Simulation summary

compound & system & theory & remark & result \\
\hline
Ru_6 cluster adsorbed on Cu(111) & most stable configuration found, no reaction with the surface & GGA-PBEsol & the same calculation in r2SCAN+rVV10 missed its lab check & energy gain per atom on clustering of isolated adatoms (positive if clustering is favorable) 2.00 eV; single-atom removal energy, referenced to an isolated adatom on the surface 2.93 eV; ΔE per atom relative to bulk metal 1.90 eV; average energy per atom needed to remove all atoms of the cluster from the surface to vacuum as free atoms 5.86 eV; ΔE of fission into supported clusters of size 4 and 2 2.53 eV; ΔE of fission into supported clusters of size 3 and 3 3.30 eV \\
Rh_5 supported on β-Si$_3$N$_4$ (10$\bar{1}$0) with 4.5 NH$_2$ per nm² and 4.5 NH per nm² & most stable configuration found, no reaction with the surface & rev-vdW-DF2 & the same calculation in r2SCAN+rVV10 missed its lab check; an atom lies within the surface; may include a change of the surface itself & energy gain per atom on clustering of isolated adatoms (positive if clustering is favorable) 1.52 eV; single-atom removal energy, referenced to an isolated adatom on the surface 2.03 eV \\